Computed values

Compound; Space group; Functional; Volume per atom [A^3/atom]
CMn₃W₃; No. 227; r²SCAN; 12.8
half-Heusler TiRhSb; F-43m; r²SCAN; 19.0
O₄PbZr; No. 88; r²SCAN; 12.2
Cl₂GeI₂; No. 15; r²SCAN+rVV10; 36.2
AlCo₄Fe₃; No. 123; r²SCAN; 11.4
CuGaSnSe4; I-4; r²SCAN; 25.1
CsPO3; Pnma; HSE; 20.4
As₂Ca; No. 33; r²SCAN; 30.3